GeTe (space group No. 160), polar rhombohedral structure, in biaxial tension in (11-20), equal strains in the plane, free along its normal
functional: r2SCAN
remark: past the first instability in r2SCAN
strain energy at 8% biaxial strain: 57.3 meV/atom
strain energy at 10% biaxial strain: 82.1 meV/atom
strain energy at 12% biaxial strain: 108.4 meV/atom
strain energy at 14% biaxial strain: 135.1 meV/atom
strain energy at 16% biaxial strain: 161.2 meV/atom

amorphous Ga-Zn-O with Ga:Zn = 5:1, O atom (bonded to 2 Ga and 1 Zn; 2.69 Å from the defect) at an O vacancy holding one H (charge +1; as H on metal; the missing O was bonded to 2 Ga and 1 Zn; nearest metals Ga at 1.6 Å, Zn at 2.3 Å, Ga at 2.8 Å, Ga at 2.8 Å and Ga at 3.2 Å)
functional: r2SCAN
remark: not checked against measurements; a learned potential made the glass; without the cell's charged background, about 0.2 eV higher per unit of positive charge; with the core hole its sign may differ
ΔEB(O 1s, initial state) with respect to the pristine-film O average: -0.05 eV
defect-induced initial-state shift in the O 1s binding energy of the same atom: 0.17 eV

atomic H adsorbed on Ru/Si-terminated CsCl-type RuSi(110) precovered with 12.3 H per nm², 0.97 nm² cell
functional: rev-vdW-DF2
shortest H-Ru distance (adsorbate H, surface Ru): 1.64 Å

a shorted capacitor of polar (Pca21) HfO2 (111) between Ru(0001) electrodes, 6 cation planes thick, hcp Ru strained to fit the film, abrupt single-domain model, polarization counted from cubic fluorite, with 1/2 O added for each outermost cation at its top interface, polarized away from the top interface
functional: PBEsol with a finer k-mesh on r2SCAN+rVV10 geometries
remark: not checked against measurements; includes any change in the interface's reconstruction
uncorrected ΔEox (stoichiometric → oxidised interface, vs. O₂ at 0 K): -2.40 eV per O added

InGaZnO₄ with an amorphous structure, one Ar atom, at one cell's lowest site, centred 2.1 Å from the nearest atom of the undisturbed glass, closest contact Ar to O 2.70 Å
functional: PBE0-D3(BJ) on r2SCAN+rVV10 geometries
remark: not checked against measurements; a learned potential made the glass; bonds of the glass change
E(host + dissolved gas) − E(host) − E(free gas): 1.70 eV

heavily arsenic-doped ZnO (P63mc, 6.25% of the zinc replaced, 2.6×10²¹ dopant atoms/cm³), periodic array of neutral dopants, at the undoped r2SCAN lattice, site symmetry m, no spin-orbit coupling
functional: HSE06 on r2SCAN geometries
remark: not checked against measurements
energy of the lowest VBM-derived level in the doped crystal relative to the undoped VBM: -0.067 eV
spectral weight carried by the lowest component of the split valence band maximum: 21 %
change in energy with doping of the next-to-lowest level arising from valence band edge splitting: -0.011 eV
spectral weight w of the second-lowest-lying state split from the VB edge: 46 %

fluorinated (1̄11) surface of monoclinic ZrO₂ with 18.0 F atoms per nm², ligand transfer F* + AlCl3 → Cl* + AlFCl2, which hands Cl to a top Zr atom (originally bonded to 5 F and 3 O), 1.33 nm² cell
functional: HSE06-D3(BJ)//r2SCAN+rVV10
remark: r2SCAN+rVV10 missed its lab check on barriers; a higher saddle may lie on the way; a more strongly bound state lies off this path; the starting site has a lower form; the surface is metastable, as it has a lower form
effective barrier including desorption, defined as the largest rise from any state to a later state: 1.68 eV

the reaction SiHCl3* → SiHCl2* + Cl* on Ni/Si-terminated NiSi(111) precovered with 7.8 Ni per nm², 1.16 nm² cell
functional: r2SCAN+rVV10//rev-vdW-DF2
remark: the same calculation in rev-vdW-DF2 missed its lab check on clean surfaces' barriers; the clean surface was searched harder than the layer; only an estimate, as no saddle converged; it binds differently on the clean surface
ΔETS relative to the clean surface (gas-phase reference for both): -2.04 eV

4H-SiC, iridium atom occupying a carbon lattice site, 4H polytype, quasi-cubic (k) C site, charge -1, Ir relaxed off the site, no free-carrier scattering, 1e20 defects/cm³, averaged over directions
functional: r2SCAN + T-matrix and Boltzmann transport
remark: this method missed its lab check on dopants that give free carriers; the defect's scattering is probably a little low
LTC at 300 K with the defect modelled solely by changes in interatomic force constants: 236 W/(m K)

SiH₂I* → SiH₂* + I* on Co/Si-terminated CoSi₂(110)
functional: RPBE//rev-vdW-DF2
barrier height from the adsorbed reactant to the transition state: 0.13 eV

In-Ga-Zn oxide (amorphous, 2:1:3 metal atomic ratio), O atom (bonded to 1 In and 3 Zn at 1.92 to 2.37 Å), defect-free, quenched sample 7
functional: HSE06 on r2SCAN geometries
remark: such values missed their lab check; a learned potential made the glass
¹⁷O quadrupolar coupling constant C_Q: 3.88 MHz

(001) face of monoclinic HfO₂, reconstructed while bare and then modified by replacing O with 2 F at 5.7 per nm², recoil ejection of F from the surface, kick along the outward normal to the F atom, which has 1 F-Hf bond to the surface and is outermost, 1.06 nm² cell at 0 K, one trajectory after a recoil of 8.017 eV
functional: r2SCAN molecular dynamics
remark: the fragment may still share charge with the slab where its flight was stopped
attractive force drawing F back to the surface after 6.17 fs: 3.73 eV/Å
attractive force drawing F back to the surface after 13.24 fs: 3.02 eV/Å
attractive force drawing F back to the surface after 20.08 fs: 2.17 eV/Å
attractive force drawing F back to the surface after 29.55 fs: 1.35 eV/Å
attractive force drawing F back to the surface after 40.37 fs: 0.85 eV/Å
attractive force drawing F back to the surface after 50.21 fs: 0.37 eV/Å

ruthenium (101̄0) surface, bare before adsorption, with 4.4 × 10¹⁴ H atoms/cm² adsorbed, 0.92 nm² cell
functional: r2SCAN+rVV10
remark: its electronic state is in doubt; r2SCAN+rVV10's magnetism here may be an artefact; this method missed its lab check on level shifts
work function: 5.20 eV
ΔΦ relative to the unmodified surface: 0.34 eV

amorphous In-Ga-Zn oxide (In:Ga:Zn = 2:3:1), O atom (bonded to 1 In, 1 Ga and 1 Zn; to 1 In, 1 Ga and 2 Zn without the defect; 2.39 Å from the defect) at interstitial H (charge -1; as a hydroxyl; nearest metals Zn at 2.3 Å, Zn at 2.4 Å, Ga at 2.5 Å, Ga at 2.6 Å and Zn at 2.7 Å)
functional: HSE06 on r2SCAN geometries
remark: such values missed their lab check; a learned potential made the glass; metals trap two of the electrons, and in HSE06 such forms are almost never as stable as charge +1
¹⁷O quadrupolar coupling constant C_Q: 5.58 MHz

Pt₂Al₃ (space group No. 164), isolated 1.48 nm thick (011̄2) slab, 21 atomic layers, 300 K, current along [2-1-10], by projection on atomic spheres
functional: r2SCAN
proportion of the total ballistic conductance G_bal in atomic plane 1 from the top (a plane of aluminum): 1.4 %
layer-resolved ballistic conductance fraction (layer 2 from the top, mixed Al–Pt plane): 14.4 %
proportion of the total ballistic conductance G_bal in atomic plane 3 from the top (a plane of aluminum): 1.5 %
proportion of the total ballistic conductance G_bal in atomic plane 4 from the top (a plane of aluminum): 0.9 %
layer-resolved ballistic conductance fraction (layer 5 from the top, mixed Al–Pt plane): 11.9 %
proportion of the total ballistic conductance G_bal in atomic plane 6 from the top (a plane of aluminum): 0.8 %

otherwise H-covered Si(110), band of the Si-H stretch of SiH bonded to three Si (4 modes per cell) at the reacting site after the step GeCl4(g) → GeCl3* + Cl* (at two bonded surface atoms (bare Si and bare Si)), 1.3 nm² cell
functional: rev-vdW-DF2
remark: the product may have lower forms
average interatomic distance in the bonds that stretch: 1.500 Å

In-Ga-Zn oxide (amorphous, 3:1:2 metal atomic ratio), O atom (bonded to 2 In and 1 Ga; 3.80 Å from the defect) at an O vacancy with one H 4.0 Å away (charge -1; as H on metal; the missing O was bonded to 2 In and 2 Zn; the metals nearest to the vacant site are In at 1.3 Å, In at 1.7 Å, In at 2.8 Å, Zn at 3.8 Å and Ga at 3.8 Å)
functional: LAK on r2SCAN geometries
remark: such values missed their lab check; a learned potential made the glass; metals trap two of the electrons, and in HSE06 such forms are almost never as stable as charge +1
¹⁷O quadrupolar coupling constant C_Q: 4.45 MHz

SiF3 adsorbed on Si-terminated ZrSi2(021) (axes c < a < b)
functional: optB88-vdW//rev-vdW-DF2
remark: the same calculation in rev-vdW-DF2 missed its lab check
formation energy referenced to gas-phase HF, SiH₄ and H₂: -4.89 eV

Ruddlesden-Popper Sr5Ti4O13 with 1 La for Sr and 1 Na for Sr in 2 formula units, lowest arrangement found, stress-free, space group P1, the ideal Ruddlesden-Popper cell's axes a ≤ b, single domain at 0 K and fixed strain
functional: PBEsol
remark: the same calculation in r2SCAN+rVV10 missed its lab check; a very soft mode makes the permittivity uncertain along one axis; functionals disagree on whether it's polar; the cell is polar, so this may be a frozen ferroelectric's response; its symmetry isn't settled
minimum eigenvalue of the total (electronic + ionic) dielectric tensor: 29.9
second-largest principal static dielectric constant: 241
largest principal component of the total (electronic + ionic) static dielectric tensor: 540

zinc blende ZnO co-doped with 8.33% Na and 8.33% In on the cation sites, stress-free, one quasi-random Zn40Na4In4O48 cell
functional: r2SCAN+rVV10
volume per cation site: 24.45 Å^3

CH₃O on I-precovered Mo(321) (6.3 I/nm²), 1.11 nm² cell
functional: r2SCAN+rVV10//rev-vdW-DF2
remark: the same calculation in rev-vdW-DF2 missed its lab check on clean surfaces
formation energy referenced to gas-phase CH₄, H₂O and H₂: -0.25 eV
ΔE_ads relative to the clean surface (positive = weaker adsorption): 0.64 eV

gaseous PHCl2, name: dichlorophosphine
functional: binary-encounter-Bethe (BEB) theory on G0W0 levels//ωB97X-D3(BJ)
remark: not checked against measurements
total electron-impact ionization cross section at 12 eV: 0.263 Å²
total electron-impact ionization cross section at 15 eV: 1.57 Å²
total electron-impact ionization cross section at 20 eV: 4.25 Å²
total electron-impact ionization cross section at 30 eV: 7.79 Å²
total electron-impact ionization cross section at 50 eV: 10.4 Å²
total electron-impact ionization cross section at 70 eV: 10.7 Å²

(0001) surface of β-Si₃N₄ bearing 6.0 NH₂ and 6.0 NH per square nanometer, band of the antisymmetric N-H stretch of hydrogen-bonded NH2 bonded to Si (one mode per cell) at the reacting site after the step N-H* + Ru(EtCp)(dmpd) → N-Ru(EtCp)* + Hdmpd (dmpd = 2,4-dimethylpentadienyl), 1.5 nm² cell
functional: r2SCAN+rVV10
remark: the product may have lower forms
average interatomic distance in the bonds that stretch: 1.012 Å
Cartesian spring constant between the bonded atoms along the internuclear axis: 41.3 eV/Å²
H-bond length d(H···N): 2.14 Å

bare bixbyite In2O3(111), C atom (bonded to 2 H, C and S) of intact adsorbed EtSH, coverage 0.56 per nm²
functional: HSE06 ΔSCF on r2SCAN+rVV10 geometries
remark: its lab check passed, but had no case like this; at best metastable, as a reacted form is lower
C 1s binding energy (referenced to the vacuum level of the adsorbate-free surface, calibrated to one measured line): 291.33 eV

monoclinic Ga₂O₃, carbon atom occupying an oxygen lattice site next to a vacant oxygen site, charge -1, spin 1/2, on the O site with 3 Ga at a mean 1.91 Å and the O site with 4 Ga at a mean 2.01 Å, about Cs symmetry, nucleus: O with 3 Ga at 1.83 to 1.95 Å, 4.31 Å from the atom with the most spin
functional: HSE06
remark: this charge is never the stable one
¹⁷O A_iso: -6.40 MHz
axial component of the ¹⁷O hyperfine tensor, (A∥ − A_iso)/2: -0.73 MHz
¹⁷O quadrupole coupling constant: 5.21 MHz
quadrupole asymmetry parameter: 0.39
N↑ − N↓ in the atom's Voronoi cell: 0.004 electrons
net s-electron spin within the atom's projector augmented-wave sphere: 0.001 electrons

α-Al₂O₃ (space group No. 167), gallium atom occupying an aluminum lattice site next to interstitial hydrogen, net spin 0 μB at charge -1 and 1 μB at charge -2
functional: r2SCAN
remark: from an extrapolated curve; such values missed their lab check
ΔE_rel at q = -2, initial geometry q = -1: 1.60 eV
Huang-Rhys parameter for charge state -2, from the relaxed geometry of charge state -1: 30

cubic BN, lanthanum atom occupying a boron lattice site, charge +2
functional: PBEsol (partly with r2SCAN force constants) + T-matrix
remark: not checked against measurements; the defect's scattering is probably a little low; a charged defect's resonance can depend on the cell's size; from a small supercell, whose images affect the defect strongly
lowest resonance frequency in phonon scattering from the phase shifts, including broad resonances: 4.7 THz

p(2×2) asymmetric-dimer reconstruction of clean Ge(100), C atom (in CH3; bonded to 3 H, and to Ge of the surface) of reacted Pt(MeCp)Me3 (split into C8H13Pt (on Ge) and CH3 (on Ge)), coverage 0.78 per nm²
functional: HSE06 ΔSCF on r2SCAN+rVV10 geometries
remark: not checked against measurements; other products may be lower
core-level C 1s binding-energy shift (relative to C bonded to 3 H and Pt in gaseous Pt(MeCp)Me3): -0.90 eV

amorphous SiO₂ surface carrying 4.1 × 10¹⁴ OH/cm², band of the antisymmetric C-H stretch of CH3 bonded to C (2 modes per cell) at the reacting site after the step (O)2Hf(NEtMe)2* + H2O → (O)2Hf(NEtMe)(OH)* + HNEtMe (earlier: Hf(NEtMe)4 binds at O-H and loses NEtMe as HNEtMe, then the grafted group loses NEtMe as HNEtMe to another O-H), 1.5 nm² cell
functional: PBEsol
remark: such values missed their lab check in r2SCAN+rVV10; one small patch, and a learned potential made the glass; the product may have lower forms
mean harmonic wavenumber weighted by IR intensity: 3032 cm-1

O vacancy close to the o-HfO₂(100)/a-SiO₂ heterointerface, 1.8 Å into the orthorhombic HfO2 from interface 2, at a site bonded to 3 Hf
functional: HSE06
remark: one site in one model; this method missed its lab check
isotropic HFCC (177Hf) of the atom with the largest spin population, charge state +1: 173.3 MHz

In-Ga-Zn oxide (amorphous, 3:2:1 metal atomic ratio), O atom (neighbours In at 2.07 Å (which has 5 O), In at 2.10 Å (4 O), In at 2.13 Å (5 O)), defect-free, quenched sample 2, 1 eV broadening, energy scale calibrated to ZnO's measured peak
functional: LAK with a full core hole on r2SCAN geometries
remark: such values missed their lab check; a learned potential made the glass
O K-edge onset energy (σ = 0.25 Mb): 531.44 eV
E_centroid (O K-edge XAS, 528–548 eV): 538.15 eV
location of the 1st of 3 maxima in the O K-edge absorption cross-section: 532.8 eV
absorption peak position E_peak at the O K edge (peak 2 of 3): 537.6 eV
energy position of peak 3 of 3 in the O K-edge absorption spectrum: 545.0 eV

Ir(EtCp)(chd) adsorbed on Ir(211) precovered with 7.7 NH per nm², 1.82 nm² cell, chd: 1,3-cyclohexadiene
functional: rev-vdW-DF2
remark: an adsorbate's ring lies on the surface, and has nearly left its metal
nearest-neighbor distance from adsorbate Ir to surface Ir: 2.62 Å
shortest C-Ir distance (adsorbate C, surface Ir): 2.11 Å
longest C–C bond in the adsorbed species: 1.54 Å
d_max(Ir-C) within the adsorbate: 2.19 Å